Simulation summary

[r2SCAN+rVV10] ZrTaIr₂Si₂ (Pmn2₁, No. 31), neutral Ir vacancy (V(Ir)) (site 2 of 2), 24-atom supercell, elemental reference states (remark: doubtful: it includes the strain energy of another functional's geometry): E_form = 3.21 eV
[MACE-MPA-0 (machine-learned potential)] BaGa₄Se₇ (Pc, No. 7), neutral Se vacancy (V(Se)) (site 4 of 7), 24-atom supercell, elemental reference states: E_form = 2.61 eV
[r2SCAN] RuRhAgAl (F-43m, No. 216), neutral Ru vacancy (V(Ru)), 32-atom supercell, elemental reference states: E_form = -0.61 eV
[rev-vdW-DF2] MoSSe (P-6m2, No. 187), neutral S interstitial (Sᵢ), 24-atom supercell, elemental reference states: E_form = 2.18 eV
[r2SCAN] MgCd₃Zn₂O₆ (P3m1, No. 156), neutral Cd vacancy (V(Cd)) (site 3 of 3), 36-atom supercell, elemental reference states: E_form = 5.48 eV
[SevenNet-l3i5 (machine-learned potential)] ZrTiInN (P-6m2, No. 187), neutral In on the Ti site (In(Ti)), 32-atom supercell, elemental reference states: E_form = 2.91 eV
[PBEsol] LiCrS₂ (C2/m, No. 12), neutral Cr vacancy (V(Cr)), 32-atom supercell, elemental reference states: E_form = 3.74 eV
[PBE] InGa₃N₄ (P6₃mc, No. 186), neutral In vacancy (V(In)), 32-atom supercell, elemental reference states: E_form = 5.32 eV